When L12 DyAl3 is calculated with r²SCAN+rVV10, the work of adhesion to Al(111) (r2SCAN+rVV10) is 2.36 J/m2. When TbAl2Ge2 (P-3m1) is calculated with r²SCAN+rVV10, the work of adhesion to Al(111) (r2SCAN+rVV10) is 1.38 J/m2, the interface energy with Al(111) (r2SCAN+rVV10) is 0.62 J/m2 and the adhesion-to-cohesion ratio for contact with aluminum (111) at the r²SCAN-rVV10 level is 0.627.